Calculated properties

- YNiAg [Pmma]: WC N(E) within ~0.2 eV of EF 0.753 states/eV per atom